Computed values

At the r2SCAN+D3(BJ) level, LuNbO4 in P2/c shows a total (electronic + ionic) dielectric constant of 17. Experimentally, LuNbO4 (C2/c) has a static permittivity of 17.4 (ceramic, microwave frequency (GHz)).
At the r2SCAN meta-GGA level, BaAlIn3 in I4mm shows a basal-plane resistivity due to electron-phonon scattering at 300 K of 16.47 μΩ·cm, a phonon contribution to the c-axis resistivity at 300 K of 49.05 μΩ·cm, an e-ph coupling constant of 0.252 and a mean free path of electrons at 300 K of 14.83 nm.
At the DFT (PBEsol) level, LaTi2GaC in P4/mmm (remark: without LO-TO splitting) shows a top zone-centre optical mode of 542 cm^-1.
At the mBEEF level, SrPdF6 in Fm-3m (remark: doubtful) shows a hole effective mass m_h* harmonically averaged over directions of 5.707 m0.